DFT results

Compound & Case & Functional & Remark & Initial-state O 1s binding-energy shift (relative to its element's mean in the defect-free film) [eV] & Initial-state O 1s binding-energy shift (relative to the same atom without the defect) [eV] \\
\hline
In-Ga-Zn oxide (amorphous, 2:1:3 metal atomic ratio) & O atom (bonded to 1 In, 1 Ga and 1 Zn; 2.63 Å from the defect) at an O vacancy holding one H (charge +1; as H on metal; the missing O was bonded to 1 In, 2 Ga and 1 Zn; nearest metals Ga at 1.8 Å, Zn at 2.0 Å, Ga at 2.3 Å, In at 2.6 Å and In at 3.3 Å) & DFT (r2SCAN) & not checked against measurements; a learned potential made the glass; without the cell's charged background, about 0.2 eV higher per unit of positive charge; with the core hole its sign may differ & -0.08 & 0.17 \\
InGaZnO4 in the amorphous phase & O atom (bonded to 1 In and 2 Ga; 2.17 Å from the defect) at interstitial H (charge -1; as a hydroxyl; nearest metals Ga at 2.2 Å, Zn at 2.4 Å, Ga at 2.4 Å, In at 2.9 Å and Ga at 3.0 Å) & DFT (r2SCAN) & not checked against measurements; a learned potential made the glass; metals trap two of the electrons, and in HSE06 such forms are almost never as stable as charge +1; includes a lasting rearrangement of the glass; without the cell's charged background, about 0.2 eV higher per unit of positive charge; with the core hole its sign may differ & 0.43 & 0.35 \\
amorphous In-Zn oxide (In:Zn = 1:1) & O atom (bonded to 3 In and 1 Zn; 2.58 Å from the defect) at an O vacancy holding one H (charge -1; as H on metal; the missing O was bonded to 2 In and 1 Zn; nearest metals In at 1.6 Å, In at 1.8 Å, Zn at 2.3 Å, In at 3.2 Å and In at 3.3 Å) & DFT (r2SCAN) & not checked against measurements; a learned potential made the glass; the structure isn't a minimum in HSE06; it may ionize in a larger cell; metals trap two of the electrons, and in HSE06 such forms are almost never as stable as charge +1; without the cell's charged background, about 0.2 eV higher per unit of positive charge; with the core hole its sign may differ & -0.03 & -0.03 \\
In-Ga-Zn oxide (amorphous, 2:3:1 metal atomic ratio) & O atom (bonded to 2 Ga and 1 Zn; 2.83 Å from the defect) at interstitial H (charge -1; as H on metal; nearest metals Ga at 1.6 Å, Zn at 1.7 Å, Ga at 2.5 Å, Ga at 3.0 Å and In at 3.0 Å) & DFT (r2SCAN) & not checked against measurements; a learned potential made the glass; usually not the lowest form at this charge; includes a lasting rearrangement of the glass; without the cell's charged background, about 0.2 eV higher per unit of positive charge; with the core hole its sign may differ & -0.61 & -0.05 \\